1. SnLaMg(100) surface in P4/nmm, 9.2 Å film: MACE-MPA-0 (machine-learned potential) surface energy 0.80 J/m²